First-principles data

Sr3Fe3Si2SbO14 (P321), spins up-up-down by PBEsol => average nearest-neighbor distance 1.852 Å
In2PAs (Pm), (001) biaxial strain, ε = +1.6% by r2SCAN => a-axis length 7.472 Å, unit-cell parameter b 4.317 Å, length of lattice vector c 10.30 Å, ρ_calc 5.031 g/cm3, average nearest-neighbor distance 2.591 Å, minimum first-shell distance around P 2.566 Å
Ta2B (I4/mcm), +4.5% biaxial strain parallel to (001), zero out-of-plane strain by PBEsol => reflectance R at λ = 589 nm 49.62 %, refractive index at 589 nm 3.802, extinction coefficient at 589 nm 2.670, refractive index at 193 nm 2.619, extinction coefficient at 193 nm 2.322
Co4Rh (I4/m), at 4 GPa by LDA => mean density of states in a window of roughly ±0.2 eV centred on EF 1.797 states/eV per atom, spin polarization near EF -4.87 %, largest atomic spin magnetic moment 1.440 μ_B
TaMg3Se4 (Cmmm) by r2SCAN => formation enthalpy -0.95 eV per atom
TaAl (Pm-3m) by PET-OMat-S (machine-learned potential) => formation enthalpy 0.08 eV per atom; vs experimental value: TaAl (phase not stated): formation enthalpy = -19.2 kcal/mol (298 K)
Al5Cu3Pt2 (P4/mmm) by MACE-MPA-0 (machine-learned potential) => formation enthalpy -0.50 eV per atom
C10H16N2O2 (P-1) by GW (G0W0@PBEsol) => calculated direct band gap 5.347 eV